According to HSE12s, Cu5Zn2Al (I4/mmm, no. 139) has a mean density of states in a window of roughly ±0.2 eV centred on E_F of 0.215 states/eV per atom.

At the r2SCAN level, Mn2ZnO6 (P-31m) shows a unit-cell edge length a of 4.832 Å and a unit-cell parameter c of 4.286 Å.

According to PBEsol, a (010)-oriented NbFeGe surface (Pnma, no. 62) (7.6 Å film) has a mean density of states in a window of roughly ±0.2 eV centred on E_F of 0.857 states/eV per atom, a spin polarization P close to the Fermi level of -7.16 % and a largest on-site spin moment of 2.275 μB.

At the r2SCAN level, the (11-20) surface of TaTiSi2 (R-3m) (7.1 Å film) shows a mean density of states in a window of roughly ±0.2 eV centred on E_F of 0.702 states/eV per atom.

According to TM, AuSnSb (P3m1, no. 156) has a mean density of states in a window of roughly ±0.4 eV centred on E_F of 0.529 states/eV per atom.

At the HSE06 level, a (001)-oriented TaPt2 surface (I4/mmm, no. 139) (16.8 Å film) (remark: doubtful: it includes the strain energy of another functional's geometry) shows an E_surf of 2.5 J/m2.

At the HSE06 level, HfNb3WC5 (R3m) shows a mean density of states in a window of roughly ±0.4 eV centred on E_F of 0.243 states/eV per atom.

At the LDA level, a neutral Mg-on-Sn antisite in MgGa2SnN4 (Pm) (32-atom cell) (remark: doubtful: the moment doesn't fit the electron count, so bands are partly filled on this k-mesh) shows a calculated largest gap near E_F of 1.188 eV and a calculated energy separation between the highest filled and lowest empty states of 0.000 eV.

According to PET-MAD-S 1.6 (machine-learned potential), ordered CdGeP1.5As0.5 (C2, no. 5) has a B_0 of 68 GPa.

At the r2SCAN level, S on the Ge site in antifluorite magnesium germanide (Fm-3m, no. 225) (12.5% S) shows a unit-cell edge length a of 6.358 Å, a mean dopant-site bond length (CN = 8) of 2.840 Å and a relative change in volume per atom of -0.428 %.

At the HSE12s level, a (110)-oriented AuPb3 surface (I-42m, no. 121) (8.5 Å film) (remark: doubtful: it includes the strain energy of another functional's geometry) shows an E_surf of 0.4 J/m2.

According to LDA, a (001)-oriented Bi3GaO6 surface (P21/c, no. 14) (4.1 Å film) (remark: doubtful: the cell's symmetry or starting geometry may have kept it from a lower structure) has a calculated min. direct gap of 1.700 eV.

At the r2SCAN level, a (100)-oriented Zr2Ta2WC5 surface (C2/m, no. 12) (4.6 Å film) shows a mean NN distance of 2.059 Å, a slab thickness d between the centres of the outermost atoms of 3.426 Å and a smallest interatomic separation of 2.017 Å.

According to r2SCAN, a (11-20)-oriented LuCuSi surface (P63/mmc, no. 194) (4.1 Å film) has a mean NN distance of 2.503 Å, a slab thickness d between the centres of the outermost atoms of 2.148 Å and a smallest interatomic separation of 2.391 Å.

At the PET-MAD-S 1.6 (machine-learned potential) level, Sr5CaZn6 (Cmmm, no. 65) shows a V/N of 28 Å^3/atom.

At the PET-OMat-S (machine-learned potential) level, a neutral Co-on-Hf antisite in YHfCo4 (F-43m) (24-atom cell, from the pure elements) shows a formation energy of 1.1 eV.